Calculated properties

PBEsol+D3 predicts that Nowotny–Juza lithium zinc nitride has a VRH shear modulus G of 80.85 GPa, a Young's modulus (Voigt–Reuss–Hill average) of 192.8 GPa, a C11 of 262.1 GPa, a C12 of 25.82 GPa and a C44 of 62.46 GPa.
GGA-PBEsol predicts that PtInAl intermetallic in F$\bar{4}$3m (+2.4% (001) biaxial strain) has a mass density of 9.413 g/cm³, a mean NN distance of 2.684 Å, a d$_{min}$(Pt–first shell) of 2.684 Å, a longest Pt–neighbour distance in the first coordination sphere of 2.684 Å and a strain perpendicular to the (001) plane of -2.852 %.
LDA gives ordered NiPdGe$_{0.5}$Si$_{1.5}$ in Pm a calculated E$_{g}$ of 0.00 eV.
r²SCAN gives AuAgTe4 in P2/c (+0.75% uniaxial strain along [010]) a longest Te–neighbour distance in the first coordination sphere of 3.378 Å and a mean transverse strain ε$_{trans}$ of -0.167 %.
GGA-PBE predicts that ordered Ga$_{2}$Se$_{1.5}$Te$_{1.5}$ in C2/m (remark: doubtful: it includes the strain energy of another functional's geometry) has a formation energy from the elements of -0.28 eV/atom.
GGA-PBEsol predicts that ordered Mg$_{0.5}$Zn$_{0.5}$Te in P$\bar{4}$m2 has a mass density of 4.695 g/cm³, a mean NN distance of 2.676 Å, an a of 4.395 Å, a unit-cell edge length c of 6.316 Å and a mean bond length between the Mg site and its 4 nearest neighbours of 2.770 Å.
PBE+D4 predicts that ordered HgGaS$_{0.5}$Se$_{1.5}$ in P3m1 (remark: doubtful: it includes the strain energy of another functional's geometry) has a formation energy from the elements of -0.17 eV/atom.
PET-OMat-S (machine-learned potential) gives In$_{4}$Ga$_{3}$BN$_{8}$ in Pm a wavenumber of the lowest-lying optical phonon at the Brillouin zone centre (negative if imaginary) of -445.2 cm-1.